VWRu2Ni4Si10 (C2); r²SCAN; average distance from W to its 10 nearest neighbors 2.636 Å; average distance from V to its 10 nearest neighbors 2.626 Å
Mo3WSi4Ge4 (Immm); r²SCAN; average distance from W to its 10 nearest neighbors 2.658 Å